DFT results

Ti<sub>5</sub>IrGa<sub>2</sub> in I4/mmm, neutral Ga monovacancy, calculated in a cell of 32 atoms | r2SCAN | average displacement of first-nearest-neighbor atoms away from the defect site -0.041 angstrom | maximum host-atom displacement 0.123 angstrom
Sn<sub>2</sub>Ge<sub>5</sub>Si<sub>5</sub> in P-4m2, neutral Ge-on-Si antisite (next to 4 Sn), calculated in a cell of 48 atoms | r2SCAN | average displacement of first-nearest-neighbor atoms away from the defect site 0.030 angstrom | maximum host-atom displacement 0.030 angstrom
Sc<sub>2</sub>N in R-3m, neutral N monovacancy (site 2 of 2), calculated in a cell of 24 atoms | r2SCAN | average displacement of first-nearest-neighbor atoms away from the defect site 0.076 angstrom | maximum host-atom displacement 0.076 angstrom
melilite Sr<sub>2</sub>CoGe<sub>2</sub>O<sub>7</sub>, neutral O monovacancy (next to 2 Ge), calculated in a cell of 48 atoms | HSE06 | average displacement of first-nearest-neighbor atoms away from the defect site -0.324 angstrom | maximum host-atom displacement 0.367 angstrom